Calculated properties

Q: What does AM05 give for RbLi₂As (Fm3̄m, #225)?
A: The formation energy is -0.33 eV/atom.

Task: estimate the vdW-DF-cx result for CuHg₂GaSe₄ (I4̄, #82).
Answer: volume 25.8 Å³/atom

Task: estimate the PBEsol result for Y3Fe2Zn (P4/mmm) (remark: doubtful: it relaxed to a cell whose proportions differ from the given one's by over 8%).
Answer: volume 19.7 Å³/atom

Q: What does LDA give for Tl2MgF4 (I4/mmm)?
A: The volume is 15.4 Å³/atom.

Q: What does DD-PBE0 give for Bi2In2S5O (P1) (-1.5% biaxial strain in the (010) plane)?
A: The calculated smallest direct gap is 2.341 eV.

Q: What does r²SCAN+D3(BJ)-ATM give for ordered MgZn₀.₅Cd₀.₅PtO₄ (Imm2, #44) (remark: doubtful: it includes the strain energy of another functional's geometry)?
A: The formation energy is -1.59 eV/atom.

Task: estimate the PBEsol result for MgCd2WO6 (R3) (at 7.5 GPa).
Answer: lowest optical phonon at the zone centre (negative if imaginary) 25.79 cm⁻¹, mean electronic relative permittivity 5.584, long-wavelength refractive index (mean over directions) 2.363 and birefringence (extraordinary less ordinary index) -0.035

Q: What does PBEsol give for La₂Rh₄ZnGe₃ (P4̄m2, #115)?
A: The density of states within about 0.2 eV of the Fermi level is 0.667 states/eV per atom, the shear modulus (Hill average) is 35.70 GPa, the Young's modulus (Hill average) is 98.79 GPa, the elastic constant C11 is 177.4 GPa, the elastic constant C12 is 120.2 GPa and the elastic constant C13 is 124.1 GPa.